Simulation summary

## Fe$_{11}$YSi (space group P4/nmm, No. 129)
PBEsol results
energy of formation: -0.1 eV per atom

## arsenopyrite-type RuSbTe (space group P2$_{1}$/c, No. 14)
r2SCAN+rVV10 results
energy of formation: -0.4 eV per atom

## Sc$_{6}$C$_{3}$Sb$_{2}$HF (space group P3m1, No. 156)
r2SCAN results
theoretical band gap: 0.0 eV

## Mg3CdS4 (space group Pm-3m)
G0W0 from r2SCAN (with r2SCAN's spin-orbit coupling added) results
theoretical least direct gap by G0W0 with spin-orbit coupling: 2.83 eV
theoretical excess of the least direct gap over the band gap by G0W0 with spin-orbit coupling: 0.89 eV

## Pt$_{2}$B(01$\bar{1}$1) surface (space group P$\bar{3}$m1, No. 164)
vdW-DF-cx results
surface energy: 1.6 J/m²

## Sn$_{2}$CuNi(01$\bar{1}$1) surface (space group P$\bar{3}$m1, No. 164), treated as non-magnetic
r2SCAN results
surface energy: 1.1 J/m²

## Sn7Ge9O24 (space group R3)
evGW0 from r2SCAN results
least direct gap by evGW0: 4.99 eV

## PbGa$_{3}$Ni$_{3}$(0001) surface (space group P$\bar{3}$m1, No. 164), treated as non-magnetic
r2SCAN results
work function: 3.9 eV

## TaTiC$_{2}$ (space group P4/mmm, No. 123)
r2SCAN results
theoretical band gap: 0.0 eV

## GaSi2P3 (space group P4/m)
r2SCAN results
theoretical band gap: 0.7 eV

## BiAuBa$_{2}$ (space group Fm$\bar{3}$m, No. 225)
r2SCAN+rVV10 results
bulk modulus: 35 GPa

## RuSrSi (space group P4/nmm, No. 129)
r2SCAN results
volume: 26 Å³ per atom

## Ir$_{7}$Rh$_{3}$Ni$_{2}$Ta$_{4}$ (space group P$\bar{4}$m2, No. 115)
r2SCAN results
net moment: 0.0 μB per atom

## Cu2MoO4 (space group Fddd)
r2SCAN results
energy of formation: -1.4 eV per atom

## ZnErTlS$_{3}$ (space group R3m, No. 160)
r2SCAN+rVV10 results
shear modulus: 30 GPa
Young's modulus: 77 GPa

## Mo$_{12}$Mg$_{7}$Rb$_{2}$O$_{32}$ (space group R$\bar{3}$m, No. 166)
r2SCAN results
volume: 12 Å³ per atom

## BeCu$_{2}$SiTe$_{4}$ (space group Pmn2$_{1}$, No. 31)
HSE06 results
energy of formation: -0.3 eV per atom

## HfN (space group P63/mmc), (10-11) surface
r2SCAN results
surface energy: 2.3 J/m²

## SnMo$_{2}$Ti (space group P4/nmm, No. 129)
r2SCAN results
net moment: 0.0 μB per atom

## Sn$_{2}$CsBr$_{5}$(211) surface (space group I4/mcm, No. 140)
r2SCAN+rVV10 results
surface energy: 0.2 J/m²

## YAgSe (space group Pnma)
r2SCAN+rVV10 results
energy of formation: -1.1 eV per atom

## Tc3Co (space group Pmm2), (010) surface
r2SCAN results
surface energy: 2.6 J/m²

## NiBa$_{4}$Se$_{3}$ (space group I4/mmm, No. 139)
r2SCAN+rVV10 results
net moment: 0.0 μB per atom

## BeIrZr(11$\bar{2}$1) surface (space group P$\bar{6}$2m, No. 189)
r2SCAN results
surface energy: 2.3 J/m²

## HfScP$_{2}$ (space group I4$_{1}$/amd, No. 141)
r2SCAN+rVV10 results
volume: 18 Å³ per atom

## InFe$_{3}$N (space group Pm$\bar{3}$m, No. 221)
r2SCAN results
energy of formation: 0.0 eV per atom

## Ga$_{3}$InSe$_{5}$ (space group P1, No. 1)
r2SCAN+rVV10 results
energy of formation: -0.7 eV per atom

## CoBa$_{2}$SbO$_{6}$ (space group Amm2, No. 38)
r2SCAN+U results
density: 6.76 g/cm³
energy above competing phases: 27 meV/atom

## SrBaSi$_{3}$O$_{8}$ (space group P2$_{1}$/c, No. 14)
r2SCAN results
density: 3.73 g/cm³
energy above competing phases: 25 meV/atom
cohesive energy: 6.31 eV/atom

## AlCu$_{4}$Sc (space group F$\bar{4}$3m, No. 216)
LDA results
bulk modulus: 150 GPa

## Hf8O15F2 (space group P-1)
r2SCAN results
energy of formation: -3.8 eV per atom

## BiCaKF$_{6}$ (space group Cmcm, No. 63)
HSE06 results
theoretical band gap: 6.0 eV